DFT results

Task: estimate the PET-OMat-S (machine-learned potential) result for rhombohedral Cr3V3Ge2(10-10) surface in #155 (d_slab = 7.5 Å).
Answer: surface energy σ 2.42 J/m2

Task: estimate the PBEsol result for Sc substituting for Y in Y2Co3Ge in R-3m (1 in 8).
Answer: substitutional energy -0.36 eV

Task: estimate the HISS result for monoclinic Hf2Se3(010) surface in #11 (d_slab = 7.3 Å).
Answer: electron work function 4.64 eV

Task: estimate the r2SCAN result for rhombohedral GaTi2N(11-20) surface in #160 (d_slab = 8.9 Å).
Answer: surface energy σ 2.22 J/m2

Task: estimate the r2SCAN result for the (110) surface of Sc2Ag3 in I4/mmm (9.8 Å film).
Answer: electron work function 3.95 eV

Task: estimate the HSEsol result for the (100) surface of Pd4Ag3Ga in I4/mmm (4.2 Å film) (remark: doubtful).
Answer: electron work function 4.72 eV

Task: estimate the r2SCAN result for cubic Ni3Ti5 in #229 (remark: doubtful: the average over energy may be far from the value at the Fermi level itself, and can even change the other way).
Answer: density of states within about 0.4 eV of the Fermi energy 1.441 states/eV per atom

Q: What does r2SCAN give for the Ga_Al defect (site 3 of 4) in trigonal Al9CoMoNb in #149 (1 in every 27 substituted)?
A: The lattice parameter along the a axis is 4.891 Å, the cell length c is 8.694 Å, the average distance from the dopant site to its 12 nearest neighbors is 2.791 Å and the change in cell volume per atom is 0.041 %.